Computed values

compound  space group  system  method  result
Sc5CNCl7  P1  dopants close together  HSE  electronic DOS in a window of about ±0.4 eV centered on the Fermi energy 0.122 states/eV per atom
Sc5C  R-3m  B substituting for C, 1 in 4  HSE  electronic DOS in a window of about ±0.4 eV centered on the Fermi energy 0.901 states/eV per atom
La6As2SeS3  C2/m  -  LDA  electronic DOS in a window of about ±0.4 eV centered on the Fermi energy 0.407 states/eV per atom
Zr3VTe8 (zirconium vanadium telluride)  R-3m  bismuth on the tellurium site (next to 1 V and 2 Zr), 1/16 substitution  rVV10  electronic DOS in a window of about ±0.4 eV centered on the Fermi energy 0.555 states/eV per atom; spin polarization near the Fermi level 30.89 %; total magnetic moment per cell 2.72 μ_B; largest local magnetic moment (spin contribution) 1.686 μ_B
SrCa3Zn  Cm  neutral Zn-on-Sr antisite (12-fold site), 30-atom cell  HSE03  electronic DOS in a window of about ±0.4 eV centered on the Fermi energy 0.888 states/eV per atom
TaNbVN3  P3m1  C substituting for N (next to 3 Nb and 3 Ta), 16.7% C  HLE17  electronic DOS in a window of about ±0.4 eV centered on the Fermi energy 0.351 states/eV per atom
intermetallic TiCu2Al  P4mm  neutral vacant titanium site (site 1 of 3), calculated in a cell of 48 atoms  r2SCAN+D3(BJ)  electronic DOS in a window of about ±0.4 eV centered on the Fermi energy 0.377 states/eV per atom
HfFeB4 (hafnium iron boride)  Cmmm  -  r²SCAN  electronic DOS in a window of about ±0.4 eV centered on the Fermi energy 0.301 states/eV per atom
TaNb4Ti2C7 (tantalum niobium titanium carbide)  R-3m  -  GGA-PBEsol  electronic DOS in a window of about ±0.4 eV centered on the Fermi energy 0.320 states/eV per atom; G_H 208.1 GPa; Young's modulus E in the Hill approximation 509.1 GPa; c11 572.3 GPa; c12 163.8 GPa; c13 186.6 GPa
intermetallic Ti12AgZn3  P4/mmm  tin on the zinc site (site 2 of 2), 1/6 substitution  HSE  electronic DOS in a window of about ±0.4 eV centered on the Fermi energy 0.874 states/eV per atom
ordered PtS0.25SeTe0.75  Pm  -  r2SCAN+D3(BJ)  electronic DOS in a window of about ±0.4 eV centered on the Fermi energy 0.302 states/eV per atom
Zr3AlN  Cmcm  S substituting for N, 1 in 6  HSE  electronic DOS in a window of about ±0.4 eV centered on the Fermi energy 0.403 states/eV per atom